{"compound": "HfZrO4", "space_group": "Pc", "system": "Al on Zr's site next to interstitial H, polar orthorhombic phase, Hf and Zr in alternate (001) planes, charge -1, spin 1/2, about C1 symmetry, nucleus: Hf with 7 O at 2.06 to 2.24 Å, 3.45 Å from the atom with the most spin", "method": "PBEsol on HSE06 geometries", "remark": "this charge is never the stable one", "net unpaired spin inside the atomic Voronoi polyhedron [electrons]": 0.021}
{"compound": "fluorine substituting for oxygen in amorphous indium gallium zinc oxide (In:Ga:Zn = 4:2:3)", "system": "mean over sites", "method": "HSE06 + transition-state theory with r²SCAN prefactors", "remark": "a learned potential made the glass; not checked against measurements; a lower hop is often missed; one hop doesn't show how mobile it is", "log10 of the F jump frequency per second via the lowest-barrier path, q = +1, at 100 °C": -9.2, "log10 of the F jump frequency per second via the lowest-barrier path, q = +1, at 250 °C": -2.8, "log10 of the F jump frequency per second via the lowest-barrier path, q = +1, at 400 °C": 0.8}
{"compound": "H2* → 2 H* over MeCp-covered Ir(211) at a MeCp density of 2.2 nm⁻²", "system": "1.82 nm² cell", "method": "harmonic transition-state theory on r²SCAN+rVV10//rev-vdW-DF2", "remark": "the same calculation in rev-vdW-DF2 missed its lab check on clean surfaces' barriers; the barrier may be too high, as the path starts above the reactants' lowest state; the saddle is mainly another motion than the bond's breaking", "log10 of the reverse rate constant in s⁻¹ at 300 °C, per site at unit coverages": -1.8, "log₁₀ of the reaction probability per gas-surface collision at 300 °C, without blocking by the layer": -4.2}
{"compound": "the product complex of the gas-phase silylation Rh(EtCp)(cod) + SiH4 → Rh(SiH3)(cod) + EtCpH", "system": "singlet; EtCpH: 1-ethylcyclopentadiene, cod: 1,5-cyclooctadiene", "method": "ωB97X-D3(BJ)", "Rh–C distance (bond broken in the reaction) [Å]": 2.15, "MBO of the Rh–C bond that breaks in the reaction": 2.23, "H–Si distance (bond broken in the reaction) [Å]": 2.75, "MBO of the H–Si bond that breaks in the reaction": 0.00, "d(Rh–Si) for the bond formed by the reaction [Å]": 2.38, "Rh-Si Mayer bond order (bond formed by the reaction)": 0.81}